First-principles data

2H-MoS2 in P63/mmc, C on S's site next to P on S's site, 2H polytype, at the measured lattice, charge -1, atom: P with 1 C at 2.10 Å and 3 Mo at 2.43 Å, part of the defect
functional: DFT (r2SCAN)
ground-state partial charge on phosphorus from Bader analysis: -0.18 e

added P atom in a-Mo2C, relaxed from the largest voids, mean over sites
functional: DFT (r2SCAN)
remark: a learned potential made the glass
net Bader charge on P at the saddle point of the lowest-barrier jump: -0.72 e
VB(P) at the TS of the lowest-Ea hop: 14.7 Å^3
magnetic moment of P at the saddle point of the lowest-barrier hop: 0 μB
dNN(P) at the saddle point of the lowest-barrier hop: 2.12 Å

rhodium metal in Fm-3m, no. 225, substitutional P solute on the Rh site at a coherent (111) twin boundary
functional: DFT (r2SCAN)
Bader charge on P at the site closest to the fault plane: -0.09 e
QTAIM charge of P at a site remote from the fault: -0.08 e
relaxation volume at a bulk-like site far from the fault plane: -1.4 Å^3

substitutional P on the Ru site in amorphous Ru70Ta30, mean over sites
functional: DFT (r2SCAN)
remark: a learned potential made the glass
Bader partial charge of phosphorus: -0.61 e
V_Bader(P): 13.6 Å^3
μ(P): 0 μB
distance between P and the closest atom: 2.34 Å

cubic indium phosphide in F-43m, no. 216, P_In-H_i complex, charge +1
functional: DFT (r2SCAN)
Bader partial charge q on one phosphorus atom lying 0.9 Å from the defect center: -0.09 e
Bader partial charge q on one phosphorus atom lying 2.3 Å from the defect center: 0.05 e
q_Bader(In) averaged over 3 atoms 2.8 Å from the defect center: 0.82 e
q_Bader(P) averaged over 3 atoms 3.8 Å from the defect center: -0.58 e
q_Bader(P) averaged over 3 atoms 4.5 Å from the defect center: -0.81 e
q_Bader(In) averaged over 5 atoms 4.7 Å from the defect center: 0.82 e

P on Ni's site in amorphous Ni50Ta50, mean over sites
functional: DFT (r2SCAN)
remark: a learned potential made the glass
Bader partial charge of phosphorus: -1.19 e
V_Bader(P): 15.4 Å^3
μ(P): 0 μB
distance between P and the closest atom: 2.25 Å

2H-WSe2 in P63/mmc, Nb on W's site next to P on Se's site, 2H polytype, at the measured lattice, charge 0, atom: P with 2 W at 2.38 Å and 1 Nb at 2.43 Å, part of the defect
functional: DFT (r2SCAN)
ground-state partial charge on phosphorus from Bader analysis: -0.61 e